First-principles data

Crystal, Symmetry, Functional, Energy of mixing from In2NbVO8 and In2NbPO8 in the Amm2 structure [meV/atom]
In4Nb2O16PV, Imm2, r2SCAN meta-GGA, 3.780